Calculated properties

formula & symmetry & theory & maximum local moment m_max [μB] & magnetization [T] & abs(P(E_F)) [%] & energy of the lowest non-ferromagnetic order relative to the ferromagnetic state [meV per magnetic atom] \\
\hline
Hf2ReFe & Fm-3m & r2SCAN & 2.14 & 0.00 & 0.0 & -21.2 \\